Formula, Space group, System, Theory, Computed energy gap [eV], lab value
Sr2HfPtO6, Fm-3m, at 10 GPa, DFT-LDA, 2.04, -
Ga5H9, I4mm, at 1 GPa, PBEsol+D3(BJ), 2.20, -
LiCu₂AgZrSe₄, #111, +4.5% shear strain between [001] and [100], DD-RSH-CAM, 2.98, -
Cd₂Zn₄S₅Te, #143, -, LAK, 2.47, -
Zn₂SeO, #115, -, HSE06 hybrid DFT, 1.46, -
BGa3Al3Sb7, R3m, -, HSE06 hybrid DFT, 0.00, -
CdSc₂SnO₆, #146, "+1% uniaxial strain along [0001], other dimensions held", DFT (PBEsol), 2.58, -
SnGeO4, Cmmm, "+2.4% biaxial strain in the (100) plane, other dimensions held", mBEEF, 1.11, -
ε-O, #12, at 6 GPa, rev-vdW-DF2, 0.67, -
h-BN, #194, "+1.5% uniaxial strain along [1-100], other dimensions held", HSE06 hybrid DFT, 4.70, "unstrained BN (hexagonal, P63/mmc): band gap = 5.96 eV (indirect)"
NiBiNO, #129, at 12 GPa, HSE06 hybrid DFT, 0.00, -
Ti₂Nb₂WRu₃, #99, P4mm order with 33% unlike pairs, HSE06 hybrid DFT, 0.00, -
PbHgZn2Te4, P3m1, -, DFT-LDA, 0.46, -
Cu₂Al, #71, -, HSE06 hybrid DFT, 0.00, -
K₆OSe₂, #164, +4.5% shear strain between [1-100] and [0001], LAK, 2.05, -
Ga₃Se₂S, #156, at 4 GPa, r²SCAN+D3(BJ), 1.19, -